DFT results

crystal	symmetry	case	method	remark	defect formation energy [eV]
Ca2CuN2	I4/mmm, tetragonal	neutral Cu_Ca defect, 25-atom cell, μ_i = μ_i(pure element)	HSE06 hybrid DFT	doubtful: it includes the strain energy of another functional's geometry	3.71
ScHfZn2	P4/mmm, tetragonal	neutral Sc_Zn defect, 32-atom cell, μ_i = μ_i(pure element)	r2SCAN meta-GGA	-	1.81
Sr2Pd3AgBi4	P-4m2, tetragonal	neutral V_Sr defect, 30-atom cell, μ_i = μ_i(pure element)	r2SCAN meta-GGA	-	3.44
LiSrP	P4/nmm, tetragonal	neutral V_Li defect, 24-atom cell, μ_i = μ_i(pure element)	r2SCAN meta-GGA	-	1.98
MoRh2Zn	P4/mmm, tetragonal	neutral Zn_Mo defect, 32-atom cell, μ_i = μ_i(pure element)	DFT (PBEsol)	-	0.38
Pd5AuAs	P4/mmm, tetragonal	neutral V_Au defect, 28-atom cell, μ_i = μ_i(pure element)	DFT (PBEsol)	-	1.95
KSrBr3	R-3	neutral Sr vacancy, 30-atom cell, from the pure elements	DFT-LDA	doubtful: it includes the strain energy of another functional's geometry	7.42
ordered InTe0.25Se0.5S0.25	Pm, monoclinic	neutral In_Te defect (site 1 of 2), 32-atom cell, μ_i = μ_i(pure element)	r2SCAN+D3(BJ)	-	2.36
YNi4Al	Cmmm, orthorhombic	neutral Al_Y defect, 36-atom cell, μ_i = μ_i(pure element)	HSE06 hybrid DFT	doubtful: it includes the strain energy of another functional's geometry	1.81
CsCuC2	P4_2/mmc, tetragonal	neutral V_C defect, 32-atom cell, μ_i = μ_i(pure element)	DFT-LDA	-	3.91
ordered In0.5Ga0.375Al0.125As	Pm, monoclinic	neutral V_As defect (site 7 of 8), 32-atom cell, μ_i = μ_i(pure element)	r2SCAN+SOC	doubtful: it includes the strain energy of another functional's geometry	3.01
Sc2InS4	I4_1/amd, tetragonal	neutral V_S defect, 28-atom cell, μ_i = μ_i(pure element)	DFT (PBEsol)	-	2.60
VMoMn4	F-43m, cubic	neutral v_Mo defect, 24-atom cell, μ_i = μ_i(pure element)	r2SCAN+rVV10	doubtful: it includes the strain energy of another functional's geometry	3.76
YZnGa5	P4/mmm, tetragonal	neutral V_Ga defect (11-fold site), 28-atom cell, μ_i = μ_i(pure element)	r2SCAN meta-GGA	-	0.29
Co4NiSi5	P4/m, tetragonal	neutral Si_Co defect, 30-atom cell, μ_i = μ_i(pure element)	HSE06 hybrid DFT	doubtful: it includes the strain energy of another functional's geometry	3.53
NaBa3SbO6	R-3c, rhombohedral	neutral V_Sb defect, 44-atom cell, μ_i = μ_i(pure element)	AM05	doubtful: it includes the strain energy of another functional's geometry	12.40
Fr2NaFeCl6	Fm-3m, cubic	neutral V_Cl defect, 30-atom cell, μ_i = μ_i(pure element)	HSE06 hybrid DFT	doubtful: it includes the strain energy of another functional's geometry	1.41
ordered In0.4Ga0.6P0.6As0.4	R3m, rhombohedral	neutral V_Ga defect (site 1 of 3), 40-atom cell, μ_i = μ_i(pure element)	HSE06 hybrid DFT	doubtful: it includes the strain energy of another functional's geometry	4.01
fcc vanadium dihydride	-	neutral O_i defect, vanadium-rich, 24 atoms/cell	DFT-LDA	-	-1.42
AuGaSe2	Cc	neutral Ga vacancy, 32-atom cell, from the pure elements	DFT (PBEsol)	-	3.08
Ta3MoAs3P	Cm	neutral Ta vacancy (site 1 of 3), 24-atom cell, from the pure elements	rev-vdW-DF2	doubtful: it includes the strain energy of another functional's geometry	2.17
ordered MoVS2.5Te1.5	P3m1, trigonal	neutral v_Te defect (site 1 of 3), 36-atom cell, μ_i = μ_i(pure element)	HSE06 hybrid DFT	doubtful: it includes the strain energy of another functional's geometry	1.82
Cd5HgS3Se3	Cm, monoclinic	neutral V_Se defect (site 3 of 3), 36-atom cell, μ_i = μ_i(pure element)	r2SCAN meta-GGA	-	3.05
InGaAl4Sb6	P1, triclinic	neutral V_Al defect (site 4 of 4), 24-atom cell, μ_i = μ_i(pure element)	DFT (PBEsol)	doubtful	2.22
Zr2TiNb3N6	P3m1	neutral Zr vacancy (site 1 of 2), 48-atom cell, from the pure elements	DFT (PBEsol)	-	3.41
La2Ir3RhGe4	P-4m2, tetragonal	neutral Rh_Ge defect (site 1 of 3), 30-atom cell, μ_i = μ_i(pure element)	HSE06 hybrid DFT	doubtful: it includes the strain energy of another functional's geometry	1.20
Rh5Pt2	I4/mmm, tetragonal	neutral V_Rh defect (site 2 of 3), rhodium-rich, 35 atoms/cell	PET-OMat-S (machine-learned potential)	-	1.32
ordered Ga0.75Al0.25Sb	Pm, monoclinic	neutral V_Sb defect (site 2 of 4), 32-atom cell, μ_i = μ_i(pure element)	PET-MAD-S 1.6+D3(BJ) (machine-learned potential)	-	3.43
ZrAuCu4	F-43m, cubic	neutral V_Cu defect, 24-atom cell, μ_i = μ_i(pure element)	r2SCAN+SOC	-	0.96
Ti4VAl2C3	R3m, rhombohedral	neutral v_C defect (site 2 of 3), 40-atom cell, μ_i = μ_i(pure element)	HSE06 hybrid DFT	doubtful: it includes the strain energy of another functional's geometry	2.58
Mg6AlO8	Fm-3m, cubic	neutral V_O defect (5-fold site), 60-atom cell, μ_i = μ_i(pure element)	DFT (PBEsol)	-	0.47
Ca2Pt3PdAl4	P-4m2	neutral Al-on-Pd antisite, 40-atom cell, from the pure elements	r2SCAN+D3(BJ)	-	1.44